First-principles data

* FeNi, film with its surfaces parallel to the (101) planes, about 8 Å thick, with Pt for the outermost Fe: DFT-PBE mean distance to the nearest neighbour 2.505 Å, height between the outermost atoms 6.411 Å, distance from a replaced site to the nearest atom of the rest of the film 2.522 Å
* zirconium orthogermanate (ZrGeO4), film with its surfaces parallel to the (001) planes, about 11 Å thick, with Se for the outermost O: DFT-PBE mean distance to the nearest neighbour 1.960 Å, height between the outermost atoms 11.57 Å, distance from a replaced site to the nearest atom of the rest of the film 2.340 Å
* TiHfSi2(010) surface [Pmc21, orthorhombic], 5.1 Å film: DFT-PBE mean distance to the nearest neighbour 2.521 Å, distance between the film's outermost nuclei 4.291 Å, shortest distance between two atoms 2.398 Å
* In2PAs(110) surface [I-42d, tetragonal], 8.6 Å film: DFT-PBE mean distance to the nearest neighbour 2.584 Å, distance between the film's outermost nuclei 7.026 Å, shortest distance between two atoms 2.546 Å
* yuanjiangite (SnAu), (11-20) slab, 6.5 Å film: DFT (LDA) mean distance to the nearest neighbour 2.773 Å, distance between the film's outermost nuclei 4.313 Å, shortest distance between two atoms 2.737 Å
* SbAsP2 [P1, triclinic], ultrathin sheet, 2 layers: PBE+D3(BJ) mean distance to the nearest neighbour 2.427 Å, height between the outermost atoms 8.224 Å, mean spacing of the layers 5.501 Å
* B2 NiAl [Pm-3m], (110) surface, 10.2 Å film: DFT-PBE mean distance to the nearest neighbour 2.466 Å, distance between the film's outermost nuclei 8.320 Å, shortest distance between two atoms 2.423 Å
* CoFe2(001) surface [Fmmm, orthorhombic], 6.0 Å film: DFT-PBE mean distance to the nearest neighbour 2.426 Å, distance between the film's outermost nuclei 3.939 Å, shortest distance between two atoms 2.426 Å
* SnSi5C2(010) surface [Cm, monoclinic], 5.4 Å film: DFT-PBE mean distance to the nearest neighbour 2.019 Å, distance between the film's outermost nuclei 4.592 Å, shortest distance between two atoms 1.781 Å
* Sn2CuAu(10-10) surface [P-3m1, trigonal], 7.3 Å film: DFT-PBEsol mean distance to the nearest neighbour 2.628 Å, distance between the film's outermost nuclei 5.611 Å, shortest distance between two atoms 2.611 Å
* CoRuSi2(100) surface [P21, monoclinic], 9.1 Å film: DFT-PBEsol mean distance to the nearest neighbour 2.298 Å, distance between the film's outermost nuclei 7.934 Å, shortest distance between two atoms 2.279 Å
* rocksalt magnesium monoxide(001) surface, 12.6 Å film: DFT-PBEsol mean distance to the nearest neighbour 2.099 Å, distance between the film's outermost nuclei 10.59 Å, shortest distance between two atoms 2.088 Å
* TaTiRu2 [P4/mmm], (110) surface, 6.6 Å film: DFT-PBE mean distance to the nearest neighbour 2.660 Å, distance between the film's outermost nuclei 4.490 Å, shortest distance between two atoms 2.612 Å
* ZnCd2S2Se(010) surface [Cm, monoclinic], 6.0 Å film: DFT (LDA) mean distance to the nearest neighbour 2.343 Å, distance between the film's outermost nuclei 4.517 Å, shortest distance between two atoms 2.218 Å
* L12 Al3Li(111) surface, 7.0 Å film: DFT-PBE mean distance to the nearest neighbour 2.841 Å, distance between the film's outermost nuclei 5.082 Å, shortest distance between two atoms 2.835 Å
* α-quartz germanium oxide(0001) surface, 5.7 Å film: DFT-PBEsol mean distance to the nearest neighbour 1.701 Å, distance between the film's outermost nuclei 4.826 Å, shortest distance between two atoms 1.632 Å